Simulation summary

r2SCAN run on Sr6In2N in P-1, triclinic finished: density = 4.09 g/cc, decomposition energy ΔEd (compound minus competing phases) = -9 meV per atom, E_coh = 2.80 eV per atom, electronic DOS g(EF) = 0.26 per eV per atom
r2SCAN run on CsGaS2-mC16 in C2/c, monoclinic finished: density = 3.50 g/cc, decomposition energy ΔEd (compound minus competing phases) = 13 meV per atom, E_coh = 3.59 eV per atom
r2SCAN+rVV10 run on ZnAl2GeN4 in I-42m finished: density = 4.76 g/cc, decomposition energy ΔEd (compound minus competing phases) = 9 meV per atom, E_coh = 5.07 eV per atom
r2SCAN run on Mg3Ag2Ga9 in Immm finished: density = 6.04 g/cc, decomposition energy ΔEd (compound minus competing phases) = 48 meV per atom, E_coh = 2.66 eV per atom, electronic DOS g(EF) = 0.29 per eV per atom
r2SCAN run on HfTa3Ga2 in P-6m2, hexagonal finished: density = 13.83 g/cc, decomposition energy ΔEd (compound minus competing phases) = 118 meV per atom, E_coh = 6.25 eV per atom, electronic DOS g(EF) = 0.58 per eV per atom
r2SCAN run on C6Te2F12 in P21/c, monoclinic finished: density = 3.08 g/cc, decomposition energy ΔEd (compound minus competing phases) = 318 meV per atom, E_coh = 4.34 eV per atom
rev-vdW-DF2 run on ordered Ga0.5Al0.5N in P3m1, trigonal finished: density = 4.67 g/cc, decomposition energy ΔEd (compound minus competing phases) = 9 meV per atom
r2SCAN+rVV10 run on zincblende ZnTe finished: density = 5.70 g/cc, decomposition energy ΔEd (compound minus competing phases) = -363 meV per atom, E_coh = 2.63 eV per atom [experiment: density 5.636 g/cm³ (300 K), cohesive energy 2.31 eV per atom (Born-Haber cycle)]
r2SCAN run on Sr4Al6MoO16 in I-4m2 finished: density = 3.38 g/cc, decomposition energy ΔEd (compound minus competing phases) = 9 meV per atom, E_coh = 6.15 eV per atom
r2SCAN+U run on BaAg2MnV2O8 in P-3, trigonal finished: density = 5.43 g/cc, decomposition energy ΔEd (compound minus competing phases) = 8 meV per atom
r2SCAN run on TaNb4Se2S2 in C2/m finished: density = 7.93 g/cc, decomposition energy ΔEd (compound minus competing phases) = 40 meV per atom, E_coh = 5.85 eV per atom, electronic DOS g(EF) = 0.45 per eV per atom
r2SCAN run on YTiNbO6 in P21/c finished: density = 5.12 g/cc, decomposition energy ΔEd (compound minus competing phases) = 7 meV per atom, E_coh = 7.00 eV per atom
r2SCANh run on ErGaO3 in P63cm finished: density = 7.96 g/cc, decomposition energy ΔEd (compound minus competing phases) = 25 meV per atom
r2SCAN run on rubinite (Ca3Ti2Si3O12) finished: density = 3.64 g/cc, decomposition energy ΔEd (compound minus competing phases) = -18 meV per atom, E_coh = 6.46 eV per atom
r2SCAN+U+rVV10 run on Lu3CuO6 in P-1, triclinic finished: density = 9.42 g/cc, decomposition energy ΔEd (compound minus competing phases) = 32 meV per atom
r2SCAN+rVV10 run on BaAg2SiTe4 in I222, orthorhombic finished: density = 5.88 g/cc, decomposition energy ΔEd (compound minus competing phases) = 13 meV per atom, E_coh = 3.54 eV per atom
r2SCAN+rVV10 run on HgSnAs2 in I-42d, tetragonal finished: density = 6.93 g/cc, decomposition energy ΔEd (compound minus competing phases) = 16 meV per atom, E_coh = 2.60 eV per atom, electronic DOS g(EF) = 0.01 per eV per atom
r2SCAN+rVV10 run on ScSbSe3 in R3m, rhombohedral finished: density = 5.26 g/cc, decomposition energy ΔEd (compound minus competing phases) = 41 meV per atom, E_coh = 4.11 eV per atom
r2SCAN run on ZnAlPS in Pmn21 finished: density = 3.22 g/cc, decomposition energy ΔEd (compound minus competing phases) = -6 meV per atom, E_coh = 3.72 eV per atom
r2SCAN run on Nb5Bi in Cmmm, orthorhombic finished: density = 9.80 g/cc, decomposition energy ΔEd (compound minus competing phases) = 55 meV per atom, E_coh = 5.72 eV per atom, electronic DOS g(EF) = 0.76 per eV per atom
r2SCAN run on Ti6Ga2N in P-3m1, trigonal finished: density = 5.50 g/cc, decomposition energy ΔEd (compound minus competing phases) = 27 meV per atom, E_coh = 5.07 eV per atom, electronic DOS g(EF) = 0.41 per eV per atom
r2SCAN run on ScPdSi in Pnma, orthorhombic finished: density = 6.01 g/cc, decomposition energy ΔEd (compound minus competing phases) = -24 meV per atom, E_coh = 5.27 eV per atom, electronic DOS g(EF) = 0.49 per eV per atom
r2SCAN+rVV10 run on ScInS3 in Cmc21, orthorhombic finished: density = 3.65 g/cc, decomposition energy ΔEd (compound minus competing phases) = 52 meV per atom, E_coh = 4.66 eV per atom
optB86b-vdW run on Pb4As3 in R-3m finished: density = 8.77 g/cc, decomposition energy ΔEd (compound minus competing phases) = 11 meV per atom, electronic DOS g(EF) = 0.34 per eV per atom
r2SCAN+U run on Mn2Sn3O8 in P63mc finished: density = 5.92 g/cc, decomposition energy ΔEd (compound minus competing phases) = 52 meV per atom
r2SCAN+rVV10 run on Cu2ZnSiTe2Se2 in Fmm2, orthorhombic finished: density = 5.60 g/cc, decomposition energy ΔEd (compound minus competing phases) = 46 meV per atom, E_coh = 3.45 eV per atom
r2SCAN run on Sm2Rh3Ga9 in Cmcm, orthorhombic finished: density = 8.75 g/cc, decomposition energy ΔEd (compound minus competing phases) = -53 meV per atom, electronic DOS g(EF) = 0.29 per eV per atom
r2SCAN run on ε-FeSi-type NiSi finished: density = 6.49 g/cc, decomposition energy ΔEd (compound minus competing phases) = 108 meV per atom, E_coh = 5.01 eV per atom, electronic DOS g(EF) = 0.31 per eV per atom [experiment: NiSi (orthorhombic, Pnma): density 5.97 g/cm³ (calculated from X-ray lattice constants)]
r2SCAN run on Sc6ZnTe2 in P-62m, hexagonal finished: density = 4.88 g/cc, decomposition energy ΔEd (compound minus competing phases) = 12 meV per atom, E_coh = 4.06 eV per atom, electronic DOS g(EF) = 0.98 per eV per atom
r2SCAN run on Mo7B3 in P63mc, hexagonal finished: density = 9.27 g/cc, decomposition energy ΔEd (compound minus competing phases) = 74 meV per atom, E_coh = 6.04 eV per atom, electronic DOS g(EF) = 0.61 per eV per atom
r2SCAN run on Zr3N2 in R-3c finished: density = 6.93 g/cc, decomposition energy ΔEd (compound minus competing phases) = 31 meV per atom, E_coh = 6.90 eV per atom, electronic DOS g(EF) = 0.38 per eV per atom
r2SCAN run on Zr8C3N2 in C2/m finished: density = 6.47 g/cc, decomposition energy ΔEd (compound minus competing phases) = 27 meV per atom, E_coh = 7.14 eV per atom, electronic DOS g(EF) = 0.36 per eV per atom